HfS2, P-3m1 phase, with 11.1% of Hf replaced by V (1.7 × 10^21 cm^-3), bulk layered material, ordered neutral dopants, lattice constants fixed at pristine r2SCAN+rVV10 values, SOC neglected
functional: LAK on r2SCAN+rVV10 geometries
remark: not checked against measurements; the valence band edge is ill-defined
calculated mean E − E_VBM of the second-lowest majority-spin V d level in the gap: 0.82 eV
calculated bottom of the second-lowest majority-spin V d level in the gap (above the valence band edge): 0.73 eV
calculated top of the second-lowest majority-spin V d level in the gap (above the valence band edge): 0.85 eV
filling of the second-lowest in-gap V d level (majority spin): 0.0 %
share on V of the second-lowest majority-spin V d level in the gap: 81 %